DFT results

[RPA@r²SCAN] ordered Sn₀.₅Ge₀.₅B₂O₃F₂ (No. 8): ΔH_mix relative to SnB₂O₃F₂ (P31m) and GeB₂O₃F₂ (P31m) = 1.114 meV per atom